Computed values

r²SCAN predicts that In2Zn2Co2O7 [P63/mmc] has a net moment of 0.00 μB/atom.
r²SCAN predicts that V2NaO4 [Fd-3m] has a net moment of 0.43 μB/atom.
PBE+U gives Ga2Mn2In2O9 [Pbam] a net moment of 0.40 μB/atom.
LDA gives Ag2CoSn [Pm] (spins ferromagnetic) a net moment of 0.32 μB/atom.
r²SCAN gives Ni9Fe2Mn [P4/mmm] a net moment of 1.33 μB/atom.
PBE predicts that Pt2Fe5Ni [Cmmm] has a net moment of 1.88 μB/atom.
PBEsol predicts that Ni3Co2Cu [C2/m] has a net moment of 0.84 μB/atom.
SCAN predicts that SnRuSr2O6 [P4/mmm] (at 4 GPa) (remark: not the ground state; doubtful) has a net moment of 0.20 μB/atom.
PBE+D3(BJ) predicts that ReMoW2S8 [P-6m2] (+1.5% shear strain between [1-100] and [0001]) has a net moment of 0.03 μB/atom.
r²SCAN gives Fe2Li2B2O7 [P-31c] a net moment of 0.00 μB/atom.
LDA predicts that ordered CuCrP0.5As0.5 [P4mm] has a net moment of 0.02 μB/atom.
PBE predicts that Ni16Y4B3C [P-6m2] has a net moment of 0.00 μB/atom.